First-principles data

When the reaction SiH2Cl2* → SiHCl2* + H* on Si-terminated TaSi2(10-12) precovered with 7.9 Br per nm² (1.53 nm² cell) is calculated with r2SCAN+rVV10//rev-vdW-DF2 (remark: the same calculation in rev-vdW-DF2 missed its lab check on clean surfaces' barriers; the surface itself rearranges; an adsorbed state may be short-lived; it may split as it lands; the layer has a lower arrangement that the search missed; the layer rearranges into a higher form than its reference, and a lower one may exist; may include a further rebuilding of the surface; the barrier may be far too high, as the top wasn't joined to the reactant; no saddle, as the path falls straight to the products), the E_max(proposed path) − E(adsorbed reactant) is 1.60 eV.
We ran r2SCAN+rVV10 on an N atom (in C6H18N3Sn; bonded to 2 C and Sn, and to Ge of the surface; one of 2 alike) of the adsorbed product of the step Sn(NMe2)4 → Sn(NMe2)3* + NMe2* on bare Ge(100), with buckled dimers (p(2×2)) (coverage 0.78 per nm²) (remark: the product may have lower forms) and found that its minimum N–C bond length is 1.47 Å, its longest N–C bond length is 1.48 Å, its bonded N–Sn distance is 2.32 Å, its adsorbate–surface N–Ge bond length is 2.05 Å and its vertical distance above the highest heavy atom of the adsorbate-free surface is 1.4 Å.
We ran r2SCAN meta-GGA on a H–Cl defect pair (H_i–Cl_Te) in zinc-blende CdTe (space group F-43m) (charge 0, Cs symmetry, local vibrational mode: the 4th highest of 4) and found that its harmonic wave-number shift on replacing ³⁵Cl by ³⁷Cl at the defect's Cl is -4.6 1/cm.
When Au(C2H7NO)2(H2O)³⁺ (aq) (square planar, singlet, ligand bound by 1 alcohol OH and 2 amine N, protonated at alcohol O and coordinated alcohol O; ligand, in any protonation state: ethanolamine) is calculated with ωB97M-V/SMD//B3LYP-D4 with 12 explicit outer waters, the total IAO charge on the outer water molecules is 0.68 e.
We ran HSE06 hybrid DFT on Hf on Si's site next to interstitial Na in alpha-quartz SiO2 (space group P3221) (charge 0, spin 1/2, about C1 symmetry, nucleus: O with 2 Si at 1.61 Å, 3.35 Å from the atom with the most spin) (remark: this charge is never the stable one) and found that its isotropic hyperfine interaction with the oxygen-17 nucleus is -30.5 MHz, its electron–nuclear dipolar coupling constant T for ¹⁷O (A∥ = A_iso + 2T) is -1.42 MHz, its nuclear quadrupole coupling constant of ¹⁷O is -5.55 MHz, its nuclear quadrupole coupling asymmetry η is 0.18, its Voronoi spin population of the atom is 0.046 electrons and its Ns↑ − Ns↓ in the atom's PAW sphere is 0.003 electrons.
When the reaction NH2* + O* → NH* + OH* on Al-terminated D023-ZrAl3(110) is calculated with harmonic transition-state theory on optB88-vdW//rev-vdW-DF2 (remark: the same calculation in rev-vdW-DF2 missed its lab check on barriers), the log10 k_fwd (s⁻¹ per site, unit coverages) at 200 °C is -0.1, the log10 k_fwd (s⁻¹ per site, unit coverages) at 300 °C is 2.2, the log10 k_fwd (s⁻¹ per site, unit coverages) at 400 °C is 3.8 and the log10 of the reverse rate constant in s⁻¹ at 300 °C, per site at unit coverages is 7.6.
When the band of the rock of CH3 bonded to N (the highest in wavenumber of 3 such; one mode per cell) at the reacting site before the step NMe2* → NMe* + CH3* (earlier: NMe2 is adsorbed alone) on Ru(0001) (clean) (simulation cell of 1.0 nm²) is calculated with rev-vdW-DF2 (remark: not checked against measurements), the per-cell infrared absorption intensity for light polarized normal to the surface is 3.5 km/mol.
We ran HSE06-D3(BJ) on r2SCAN+rVV10 geometries on single Cl atom on free-standing 1H-WSe2 (monolayer), two Se vacancies, one per face, at the shortest possible distance (at the transition state for permeation) (remark: bonds of the sheet break open) and found that its magnetic moment from the integrated net spin density is 1 μB, its largest antiparallel atomic moment, magnitude in the PAW sphere is 0.25 μB, its magnitude of the largest atomic moment in its PAW sphere is 0.27 μB and its computed Γ-point band gap (79-atom sheet supercell) is 0.64 eV.
When an H atom (of a hydroxyl; nearest O at 0.985 and 1.61 Å; its O has Zn at 2.05 Å (which has 5 O), Zn at 2.06 Å (5 O), In at 2.21 Å (6 O)) at interstitial H (charge -1; as a hydroxyl; nearest metals In at 2.3 Å, In at 2.5 Å, Zn at 2.5 Å, Zn at 2.6 Å and Zn at 2.7 Å) in amorphous In-Ga-Zn-O (In:Ga:Zn = 2:1:3) is calculated with r2SCAN meta-GGA (remark: such values missed their lab check, which had only other elements; a learned potential made the glass; metals trap two of the electrons, and in HSE06 such forms are almost never as stable as charge +1), the ²H quadrupole coupling constant C_Q is 0.214 MHz and the asymmetry parameter of the nuclear quadrupole interaction is 0.06.
We ran r2SCAN+rVV10 on a surface Y atom (bonded to 5 O, and to 2 F of the adsorbate; 0.8 Å below the adsorbate-free surface's top heavy atom) beside reacted MoF6 (split into F5Mo (on O and Y) and F (on Y)) on pristine bixbyite-type Y2O3(111) (coverage = 0.52/nm2) (remark: other products may be lower) and found that its minimum Y–O bond length is 2.14 Å, its longest Y–O bond length is 2.81 Å, its distance from Y to the nearest F atom of the adsorbate is 2.38 Å and its maximum Y–F bond distance to the adsorbate is 2.42 Å.
When the aqueous reaction of water with the SiO2 model cluster Si(OH)2F-OSiH3 that breaks the Si–O bond (pure water, 4 explicit water molecules added, via the associative pathway) is calculated with ωB97M-V/SMD//B3LYP-D4 (remark: this method missed its lab check), the ΔE_elec of the reactant complex vs. separated reactants is -48.3 kJ mol⁻¹, the relative electronic energy of TS1 (Si–O bond forming, separated reactants = 0) is -27.6 kJ mol⁻¹, the ΔEel (separated reactants → INT1 adduct) is -37.8 kJ mol⁻¹, the electronic energy change from the isolated reactants to transition state 2 (hydrogen transfer) is -21.7 kJ mol⁻¹, the ΔE_elec of INT2 (adduct) vs. separated reactants is -23.0 kJ mol⁻¹ and the TS3 electronic energy (H transfer, vs. free reactants) is -13.0 kJ mol⁻¹.
We ran RPBE on diffusion of the pair of substitutional Ti and a vacancy on Al sites in bulk θ-CuAl2 (remark: not checked against measurements) and found that its migration energy is 1.33 eV.
When a F–Fe defect pair (F_i–Fe_Ga) in wurtzite GaN (charge -1, spin 5/2, about Cs symmetry, nucleus: N with 3 Ga at 1.88 to 1.96 Å and 1 Fe at 2.06 Å, 2.06 Å from the atom with the most spin) is calculated with HSE06 hybrid DFT, the Np↑ − Np↓ in the atom's PAW sphere is 0.099 electrons.
When substitutional As on the Zn site in zinc-blende ZnS is calculated with HSE06 hybrid DFT (remark: a charge may not be stable), the upper limit of the stable charge-state range is 3 e.
When an unsupported 8-cation-layer Hf0.5Zr0.5O2 (011) slab cleaved from the monoclinic P21/c phase (Hf and Zr ordered on alternate planes, 1 peroxide-forming O added to each side of the 38 Å² slab cell) is calculated with one-shot HSE06 on r2SCAN+rVV10 orbitals and geometries (remark: not checked against measurements), the γ_surf (mean of both faces, relative to the crystal and free O2 at 0 K) is 1.65 J/m², the energy with respect to the bulk monoclinic (P21/c) phase and isolated O2 at 0 K is 482.5 meV per cation, the ΔE per O added as peroxide (from bare film + O2, ΔE < 0 favourable) is 0.231 eV and the ionisation potential shift relative to the clean slab (measured from the bulk valence band maximum, averaged over the two faces) is 1.24 eV.
When an O atom (bonded to 3 In and 1 Zn; 2.81 Å from the defect) (the higher in shift of 2 such) at an O vacancy with one H 4.1 Å away (charge +1; as H on metal; the missing O was bonded to 4 In; the metals nearest to the vacant site are In at 2.2 Å, In at 2.3 Å, In at 2.5 Å, In at 2.7 Å and Zn at 2.9 Å) in amorphous In-Zn oxide (In:Zn = 5:1) is calculated with r2SCAN meta-GGA (remark: not checked against measurements; a learned potential made the glass; without the cell's charged background, about 0.2 eV higher per unit of positive charge; with the core hole its sign may differ), the initial-state O 1s core-level binding energy shift relative to the O average in the defect-free film is 0.45 eV and the O 1s BE shift (initial state only, same atom, defective minus pristine) is 0.07 eV.
When gaseous GaCl(PH3) (name: chloro(phosphine)gallium) is calculated with binary-encounter-Bethe (BEB) theory on G0W0 levels//ωB97X-D3(BJ) (remark: not checked against measurements), the total electron-impact ionization cross section Q_ion(70 eV) is 12.3 Å², the total electron-impact ionization cross section Q_ion(100 eV) is 11.6 Å², the total electron-impact ionization cross section Q_ion(200 eV) is 8.90 Å², the total electron-impact ionization cross section Q_ion(500 eV) is 5.25 Å² and the total electron-impact ionization cross section Q_ion(1000 eV) is 3.24 Å².
When a Cl atom (in Cl5Si2; bonded to Si; one of 5 alike) of the adsorbed product of the step O-H* + Si2Cl6 → O-Si(SiCl3)Cl2* + HCl (SiCl3 = trichlorosilyl) on Si0.5Ge0.5(100) with OH and H coadsorbed at the Si and Ge sites, respectively, of every dimer, on alternate sides of the row (coverage = 0.82/nm2) is calculated with PBEsol ΔSCF on r2SCAN+rVV10 geometries (remark: its lab check passed, but had no case like this; one random arrangement of the alloy; the product may have lower forms), the Cl 2p3/2 core-level binding energy (CLBE, from the surface's pre-adsorption vacuum level, aligned to one measured peak) is 204.80 eV.
When a vacancy–F defect pair (V_In–F_O) in bixbyite In2O3 (6-fold O-coordinated In site, mean distance 2.19 Å, total magnetic moment 1 μB for q = +1 and 0 μB for q = 0) is calculated with HSE06 + one-dimensional multiphonon theory (remark: one charge is never the lowest (negative U); a lower electronic state was found; the host also self-traps holes; from an extrapolated curve; such values missed their lab check badly, and real capture can be far faster), the direct multiphonon hole capture cross-section at 300 K, charge state 0 is 1.7e-15 cm², the direct multiphonon hole capture cross-section at 150 K, charge state 0 is 1.6e-15 cm², the direct multiphonon hole capture cross-section at 450 K, charge state 0 is 1.8e-15 cm², the Cp (300 K, direct multiphonon capture, defect charge q = 0 before capture) is 9.1e-09 cm³/s and the activation energy of the hole capture cross section near 300 K for charge state 0 is 0.00 eV.
We ran r2SCAN+rVV10 on a surface O atom (bonded to 4 Ga; 1.6 Å below the adsorbate-free surface's top heavy atom) beside reacted H2S (split into SH (on Ga) and H (on O)) on pristine β-Ga2O3(010) (coverage = 0.73/nm2) (remark: the surface is metastable, as it has a lower form; other products may be lower) and found that its minimum O–Ga bond length is 1.92 Å and its longest O–Ga bond length is 2.12 Å.
When a random distribution of Zn on the Rh sublattice of Rh (space group Fm-3m) (2.9 for every 100 atomic sites of the perfect crystal) is calculated with DFT (PBEsol), the electronic density of states at the Fermi energy, N(EF) is 1.2 states/(eV atom).
When H in an interstitial position in MoSi2 (space group I4/mmm) (lowest-energy site, H coordinated by 2 Si and 2 Mo) is calculated with r2SCAN meta-GGA, the lowest of the three local vibrational mode energies of H (host atoms fixed) is 124 meV, the second-lowest of the three local vibrational mode energies of H (host atoms fixed) is 143 meV and the energy of the highest of the three local vibrational modes of H in a frozen host lattice is 163 meV.
When the exchange reaction Mo(CH3)Cl4(g) + Al(CH3)3(g) → Mo(CH3)2Cl3(g) + Al(CH3)2Cl(g) is calculated with transition-state theory with Eckart tunneling on ωB97M-V//ωB97X-D3(BJ) (remark: not checked against measurements; in ωB97M-V at 300 °C it's limited by collisions, so only an upper bound; overstated, as the saddle lies below the reactants), the log₁₀ of the second-order rate constant (cm³ molecule⁻¹ s⁻¹) in the infinite-pressure limit at 100 °C is -9.5, the log₁₀ of the second-order rate constant (cm³ molecule⁻¹ s⁻¹) in the infinite-pressure limit at 200 °C is -9.5, the log₁₀ of the second-order rate constant (cm³ molecule⁻¹ s⁻¹) in the infinite-pressure limit at 300 °C is -9.6 and the log₁₀ of the second-order rate constant (cm³ molecule⁻¹ s⁻¹) in the infinite-pressure limit at 400 °C is -10.1.
We ran r2SCAN meta-GGA on a Ga atom (bonded to 4 O and 1 H; to 5 O without the defect; 1.77 Å from the defect) at an O vacancy holding one H (charge +1; as H on metal; the missing O was bonded to 3 Ga; nearest metals Ga at 1.9 Å, Ga at 2.0 Å, Ga at 2.3 Å, Ga at 3.4 Å and Ga at 3.4 Å) in amorphous Ga-Zn oxide (Ga:Zn = 5:1) (remark: such values missed their lab check; a learned potential made the glass) and found that its ⁷¹Ga quadrupolar coupling constant C_Q is 7.4 MHz and its asymmetry parameter of the nuclear quadrupole interaction is 0.41.
We ran LAK on r2SCAN geometries on an O atom (bonded to 3 In and 1 Zn; 3.60 Å from the defect) at two interstitial H from a split H2 (charge 0; as one H on metal and a hydroxyl; the metals nearest to either H are Zn at 1.6 Å, In at 2.7 Å, In at 2.8 Å, Zn at 2.8 Å and In at 3.1 Å) in amorphous In-Ga-Zn-O (In:Ga:Zn = 2:1:2) (remark: such values missed their lab check; a learned potential made the glass) and found that its oxygen-17 quadrupolar coupling C_Q is 2.94 MHz.
When an Y–Ge defect pair (Y_La–Ge_La) in A-La2O3 (charge 0, spin 1/2, about Cs symmetry, nucleus: La with 7 O at 2.38 to 2.72 Å, 3.91 Å from the atom with the most spin, mean of 2 alike) is calculated with HSE06 hybrid DFT (remark: this charge is never the stable one; the isotropic part lacks core polarization), the ¹³⁹La Fermi contact hyperfine coupling is 8.01 MHz and the axial component T of the ¹³⁹La A-tensor (A∥ = a_iso + 2T) is 1.12 MHz.
When a Si dangling bond back-bonded to three C atoms near the interface of SiO2 on the polar faces of 4H-SiC (model 3) (0.6 Å into the 4H-SiC from interface 1, the Si face, (0001), of 4H-SiC against SiO2, total charge 0, reaction: Si• + H2O → Si-OH + H) is calculated with RPBE (remark: one path at one site in one model; the released atom ends up bonded, not free; the top is that of the reactants' approach, before the bond breaks; not checked against measurements), the transition-state energy relative to the isolated neutral dangling bond and gas-phase H2O is 0.31 eV.
When the aqueous oxidation of the Ge-Ge bond of Ge(OGeH3)(GeH3)2-GeH3 (a cluster model of germanium under its native oxide) by H2O2 (oxidation by a one-step mechanism, 1 mol dm⁻³ etchant, 3 explicit water molecules added) is calculated with ωB97M-V/SMD//B3LYP-D4 (remark: this method missed its lab check), the ΔE_elec of the reactant complex vs. separated reactants is -46.8 kJ mol⁻¹, the electronic energy of the transition state relative to the separated reactants (2 Ge-O bonds form, Ge-Ge breaks and O-O breaks) is 93.2 kJ/mol and the ΔE_elec of the product complex vs. separated reactants is -416.2 kJ mol⁻¹.
We ran LAK on r2SCAN geometries on an O atom (bonded to 1 In and 2 Zn at 1.92 to 2.04 Å) in amorphous In-Zn oxide (In:Zn = 1:1) (defect-free, quenched sample 7) (remark: such values missed their lab check; a learned potential made the glass) and found that its oxygen-17 quadrupolar coupling C_Q is 5.97 MHz.
We ran transition-state theory on RPBE with PBEsol's prefactor on an individual S atom on the (211) surface of W (remark: the same calculation in r2SCAN+rVV10 missed its lab check on barriers) and found that its Γ_hop per path in the easiest direction at 25 °C is 430000 s⁻¹, its Γ_hop per path in the easiest direction at 100 °C is 1.2e+07 s⁻¹, its Γ_hop per path in the easiest direction at 250 °C is 5.2e+08 s⁻¹ and its Γ_hop per path in the easiest direction at 400 °C is 4.2e+09 s⁻¹.
When gaseous BMe2Ph (name: dimethyl(phenyl)borane) is calculated with ωB97M-V without VV10//ωB97X-D3(BJ) (remark: not checked against measurements), the mean static electronic polarizability volume α′ is 16.5 Å³.
When a C atom (bonded to 3 H and C; one of 2 alike) of intact adsorbed ZnEt2 on hydroxyl-covered wurtzite-type ZnO(0001) bearing 5.6 bridge-bonded OH groups per square nanometer (coverage = 0.92/nm2) is calculated with r2SCAN on r2SCAN+rVV10 geometries (remark: the slab has an unscreened polarization field; at best metastable, as a reacted form is lower; a bond of the surface opens), the Bader effective charge of carbon in the ground state is -0.01 e, the final-state Bader charge of C, including the core-hole charge is -1.06 e, the adsorbate Bader electron gain in the core-hole state (overstates charge transfer) is 0.19 and the range (max − min) of C 1s shifts over like atoms in the initial-state approximation is 0.30 eV.